DFT results

When ordered PbS0.5Se0.5 [R-3m, #166] (+1.5% biaxial strain parallel to (0001)) is calculated with PET-MAD-S 1.6 (machine-learned potential), the strain energy per atom is 2.611 meV per atom and the average in-plane stress (σxx + σyy)/2 (tensile > 0) is 0.960 GPa.

We ran DFT-PBEsol on Ge1 O8 Si2 Ti1 [Immm, #71] (ε_biax = +2% in the (100) plane, all other strains zero) and found that its electron effective mass is 0.88 m₀.

When LaLuO3 (lanthanum lutetium oxide) [P3m1, #156] (-1.6% biaxial strain parallel to (0001)) is calculated with DFT-PBEsol (remark: without LO-TO splitting), the highest phonon wavenumber at q = 0 (without LO–TO splitting) is 525 cm-1.

When Ag7Cd [Cmmm] (-2% biaxial strain in the (010) plane) is calculated with DFT-PBEsol (remark: doubtful), the strain energy per atom is 5.627 meV per atom.

We ran DFT-PBEsol on GeSi4 [C2] and found that its a-axis length is 12.24 Å, its lattice parameter b is 5.473 Å, its cell length c is 8.653 Å, its volumetric mass density is 2.998 g/cm³, its mean nearest-neighbour (NN) spacing is 2.360 Å and its lattice angle β of the conventional cell is 135.0 °.

When Na3BiCo2O6 (sodium bismuth cobalt oxide) [C2/m, #12] is calculated with PBE+U, the formation energy from the elements is -1.61 eV per atom.

When wurtzite Si0.5Ge0.5 [P63mc, #186] (-1.6% biaxial strain parallel to (0001)) is calculated with GFN1-xTB (tight binding), the cell volume per atom is 22.6 A^3/atom.

When InCu3O2 (indium copper oxide) [Pmma, #51] (P = 4 GPa) is calculated with MACE-MPA-0 (machine-learned potential), the cell volume per atom is 14.4 A^3/atom.

When ordered YIn0.5Ga0.5O3 [P-6m2, #187] is calculated with DFT-PBE, the electron effective mass is 0.37 m₀.

We ran PET-MAD-S 1.6 (machine-learned potential) on C3 Si5 [Cm, #8] and found that its cell volume per atom is 12.2 A^3/atom.

When PdPtSi2 (palladium platinum silicide) [Pmn21, #31] is calculated with rSCAN, the DOS near EF (about ±0.2 eV) is 0.251 states/eV per atom.

When ordered Sn0.25Si0.25Ge0.5 [Cm, #8] is calculated with DFT-PBE, the formation energy from the elements is 0.08 eV per atom.